DFT results

compound	space group	system	theory	remark	result
kotulskite (PdTe)	-	(11-20)-oriented surface, 12.5 Å film	vdW-DF3-opt1	-	specific surface energy 0.70 J/m2
Fe3Ga2	#166	(11-20)-oriented surface, 4.0 Å film	HSE12	doubtful: it includes the strain energy of another functional's geometry	specific surface energy 1.16 J/m2
SrAgIn2Sn	I4mm	-	PET-OMat-S (machine-learned potential)	-	wavenumber of the lowest-lying optical phonon at the Brillouin zone centre (negative if imaginary) 43.46 cm⁻¹
O5Ta2	#59	indium at the tantalum position (InTa), 12.5% In	r2SCAN meta-GGA	doubtful: the cell isn't fully relaxed	total spin moment per cell 2 μ_B; largest atomic spin magnetic moment 0.771 μ_B
hexagonal-diamond Ge	P63/mmc	Pb substituting for Ge, 1 in 48	HSE06 hybrid DFT	-	calculated maximum gap around the Fermi energy 0.297 eV; calculated occupied-unoccupied gap 0.297 eV
ScPd5Te	P4/mmm	-	r2SCAN-L	-	DOS near E_F (about ±0.4 eV) 0.377 states/eV per atom
BiLaY	#129	-	DFT (PBEsol)	-	elastic constant C33 120.4 GPa; elastic constant C44 22.13 GPa; Voigt-Reuss-Hill Poisson ratio ν_VRH 0.277; longitudinal sound speed in the polycrystalline material 3.526 km s⁻¹; polycrystalline shear wave velocity 1.958 km s⁻¹; Debye temperature from elastic wave velocities 205.8 K
TaNi2Al5	I4/mmm	-	PET-OMat-S (machine-learned potential)	-	elastic constant C44 99.21 GPa; Voigt-Reuss-Hill Poisson ratio ν_VRH 0.266; longitudinal sound speed in the polycrystalline material 6.090 km s⁻¹; polycrystalline shear wave velocity 3.437 km s⁻¹; Debye temperature from elastic wave velocities 471.9 K
1T-NbS2	-	-	GFN1-xTB (tight binding)	doubtful: it relaxed to a cell whose proportions differ from the given one's by over 8%	volume per atom 15.3 A^3/atom
Mo5NbW2	#139	neutral niobium on the tungsten site (NbW), 32-atom cell, from the pure elements	MACE-MPA-0 (machine-learned potential)	-	defect formation energy -0.30 eV
Ruddlesden-Popper O4Sr2Ti	-	hydrogen at the oxygen position (HO) (next to 1 Ti), 1 in 20	WC	doubtful	total spin moment per cell 0.111 μ_B; largest atomic spin magnetic moment 0.021 μ_B
WTi3C4	I4/mmm	(100) surface, 8.6 Å film	HSE06 hybrid DFT	doubtful: it includes the strain energy of another functional's geometry	specific surface energy 1.62 J/m2